Compound & System & Functional & Remark & Result \\
\hline
thermal ALD of Rh on Rh(111) from RhCp(CO)2, then HCOOH & doses: 10 Pa for 2 s then 100 Pa for 10 s, with 5 s purges & a mean-field microkinetic model on r²SCAN+rVV10//rev-vdW-DF2 (worse than guessing on published processes) & this model missed its lab check; the model has no sink for the precursor's carbon, so any that stays limits growth; the slab's lower magnetic state isn't used; no growth of Rh, with solid C favoured; that may be false, as this functional puts deposition too far uphill & net Rh growth per cycle (100 °C) 0.00 atoms/nm²; net Rh growth per cycle (200 °C) 0.00 atoms/nm²; net Rh growth per cycle (300 °C) 0.00 atoms/nm²; net Rh growth per cycle (400 °C) 0.00 atoms/nm² \\
amorphous In-Ga-Zn oxide (In:Ga:Zn = 4:1:1) & O atom (of a hydroxyl; neighbours In at 2.20 Å (which has 6 O), Zn at 2.23 Å (4 O), In at 2.33 Å (6 O); H at 0.974 Å; 0.97 Å from the defect) at interstitial H (charge +1; as a hydroxyl; nearest metals In at 2.6 Å, Zn at 2.6 Å, In at 2.7 Å, In at 2.8 Å and Ga at 3.2 Å), 1 eV broadening, energy scale calibrated to ZnO's measured peak & LAK with a full core hole on r²SCAN geometries & not checked against measurements; a learned potential made the glass & peak cross-section of the O K-edge absorption (1st of 3 peaks) 1.64 Mb; peak cross-section of the O K-edge absorption (2nd of 3 peaks) 0.70 Mb; peak cross-section of the O K-edge absorption (3rd of 3 peaks) 0.41 Mb \\
Cs adatom on free-standing monovacancy graphene (one C atom missing) & - & RPBE on r²SCAN+rVV10 geometries & not checked against measurements & barrier to pass through the sheet from where it lands 10.21 eV \\
clean ruthenium (0001) surface & reaction Hf(MeCp)2Me(OMe) → C14H19HfO* + H* (by C-H scission; Hf(MeCp)2Me(OMe) = methoxo(methyl)bis(methylcyclopentadienyl)hafnium) at a full inhibitor layer of (dimethylamino)trimethylsilane (bound by SiMe3(NMe2) → SiC5H14N* + ½ H2; 1.9 per nm²), less one molecule per cell,, supercell area 1.57 nm², p_gas = 10 Pa & transition-state theory on optB88-vdW//r²SCAN+rVV10 & not checked against measurements; an unconfirmed saddle; other bonds change too; the inhibitors move aside, over an unknown barrier; with estimated vibrations & log10 of the net rate per site in s⁻¹, ignoring competing reactions (150 °C) 4.1; log10 of the net rate per site in s⁻¹, ignoring competing reactions (250 °C) 4.1; log10 of the net rate per site in s⁻¹, ignoring competing reactions (350 °C) 4.0 \\